Calculated properties

C35H33NO4S (P1) by r2SCAN+rVV10 → electron effective mass m* 33.00 m_0
LaAuGa (Pnma) by r²SCAN → ρλ figure of merit along the worst transport axis 18.8 ×10⁻¹⁶ Ω m²
tetragonal LaYGa4 (I-4m2, No. 119) by r²SCAN → ΔEf -0.77 eV atom⁻¹
tetragonal Pr2Bi (I4/mmm, No. 139) by r2SCAN+rVV10 → unscreened free-carrier plasma energy ħω_p 2.96 eV, minimum unscreened plasma energy over polarizations 1.89 eV, energy of the lowest plasmon mode 12.76 eV, percentage of solar radiation absorbed by an opaque slab 52 %, daylight transmittance of a 10 nm film 31 %, width of the energy range where the principal components of Re ε differ in sign 0.00 eV
tetragonal TbSF (P4/nmm, No. 129) by r2SCAN shifted to the HSE06 gap → n⊥c (λ = 589 nm) 2.50, refractive index for 589 nm light polarised parallel to the c-axis 2.26
triclinic LiNpO2(PO4) (P-1, No. 2) by r2SCAN+U → average volume of lithium atoms by Bader partitioning 3.4 Å^3, average volume of neptunium atoms by Bader partitioning 14.9 Å^3, average volume of phosphorus atoms by Bader partitioning 2.8 Å^3, average volume of oxygen atoms by Bader partitioning 16.3 Å^3
YW3B4 (Pmm2) by r²SCAN (remark: metallic, and in good metals electrons carry most of the heat) → Pugh's ductility index (B/G) 1.47, longitudinal speed of sound 6.05 km/s, transverse acoustic velocity 3.61 km/s, average sound speed v_avg 4.00 km/s, Debye temperature 523 K, κ_min 1.4 W/(m K)
trigonal TlPbVCl6 (P312, No. 149) by r2SCAN + spin-orbit coupling → orbital magnetic moment of vanadium with spins along c -0.028 μB, orbital moment μL of V with magnetisation parallel to [1 −1 0] -0.040 μB
LaAu3Ga2 (C2/m) by r²SCAN → ΔEf -0.64 eV atom⁻¹
cubic Tm4Ir7Ge6 (Im-3m, No. 229), Mössbauer hyperfine parameters of 193Ir by r²SCAN → average Mössbauer isomer shift (IS) referenced to iridium metal -0.20 mm/s
orthorhombic RaSiO3 (P2_12_12_1, No. 19) by r2SCAN shifted to the HSE06 gap → refractive index in the long-wavelength limit 1.68, electronic dielectric constant 2.83, RI at 589 nm 1.70, static electronic birefringence 0.016, Δn(589 nm) 0.018, Vd 63
ScMg3Ag4 (P4/mmm) by r²SCAN → D(EF) 0.43 per eV per atom
orthorhombic Ti3C (Immm, No. 71) by r²SCAN → ρ_calc 4.42 g/cm³
monoclinic La4SbPSe2 (P2/m, No. 10) by r2SCAN+rVV10 → dNN(La–P) 3.02 angstrom, dNN(La–Se) 3.05 angstrom, dNN(La–Sb) 3.14 angstrom
C10H10F2O6 (P-1) by r2SCAN+rVV10 shifted to the HSE06 gap → direct absorption onset at α = 1 μm⁻¹ 6.15 eV, calculated onset–gap separation (E_onset − E_gap) 0.05 eV, direct absorption onset at α = 10 μm⁻¹ 6.16 eV, direct absorption coefficient at 589 nm 0.00 per μm, ideal PCE at 0.5 μm absorber thickness (direct transitions only) 0.0 %
cubic ScWMn4 (F-43m, No. 216) by r²SCAN → Sc 3d PDOS per atom integrated over occupied states 1.9, DOS-weighted average of E − EF over occupied Sc 3d states -1.94 eV, W 5d PDOS per atom integrated over occupied states 5.3, DOS-weighted average of E − EF over occupied W 5d states -1.72 eV, Mn 3d PDOS per atom integrated over occupied states 5.7, DOS-weighted average of E − EF over occupied Mn 3d states -2.83 eV
ThZrN2Te (P21/m) by r²SCAN → E_hull 14 meV/atom, cohesion energy 6.55 eV atom⁻¹, ρ_calc 7.52 g/cm³, ΔHf (incl. SOC) -1.851 eV atom⁻¹
rhombohedral Sr6PdPt (R-3, No. 148) by r²SCAN → mean Bader charge on strontium atoms 0.92 e, mean Bader charge on palladium atoms -2.66 e, mean Bader charge on platinum atoms -2.83 e
tetragonal Y2TiGaN (P4/mmm, No. 123) by r²SCAN → interband part of Im ε(ω) at a photon energy of 0.5 eV 22, interband part of Im ε(ω) at a photon energy of 0.75 eV 20, interband part of Im ε(ω) at a photon energy of 1 eV 18, interband part of Im ε(ω) at a photon energy of 1.25 eV 20, interband part of Im ε(ω) at a photon energy of 1.5 eV 22, interband part of Im ε(ω) at a photon energy of 2 eV 20
rhombohedral Bi2Se2S (R3m, No. 160) by r2SCAN+rVV10 → Pugh's ductility index (B/G) 1.67, longitudinal speed of sound 2.93 km/s, transverse acoustic velocity 1.69 km/s, average sound speed v_avg 1.88 km/s, Debye temperature 184 K, κ_min 0.38 W/(m K)
C9H7BN10 (P-1) by r2SCAN+rVV10 shifted to the HSE06 gap → refractive index n at 25° from [100] (λ = 589 nm) 1.87, refractive index at 589 nm for light polarized at 19° to b 1.93, refractive index at 31° from [001] at a wavelength of 589 nm 2.06
trigonal RaNiOsO6 (P312, No. 149) by r2SCAN+U → DOS effective mass md* of the conduction band 1.1 m_0, effective density of states in the conduction band at 300 K 2.9e+19 per cm³, energy of the next same-spin conduction band above the lowest conduction band 0.33 eV, hole eff. mass 7.6 m_0, hole DOS mass mdh 11 m_0, VB effective density of states at 300 K 9.3e+20 per cm³
K2SnGeCl6 (R3) by r2SCAN + spin-orbit coupling → hole-band spin splitting 0.00 meV, valence-band spin-splitting strength αv 0.15 eV Å, spin-orbit split-off energy of the conduction band 0.29 eV, spin splitting ΔCB 8 meV, spin-splitting parameter α of the conduction band 0.19 eV Å
tetragonal Sc2PtIn (P4/mmm, No. 123) by r²SCAN → bare plasma frequency ωpl 4.64 eV, rms band velocity at the Fermi level 4.75 ×10⁵ m/s, ρ0 × λ 12.4 ×10⁻¹⁶ Ω m², ħω_p,min 4.35 eV, plasma frequency along the direction where it is highest 4.79 eV, product of bulk resistivity and mean free path (ρ0λ) along the optimal axis 12.1 ×10⁻¹⁶ Ω m²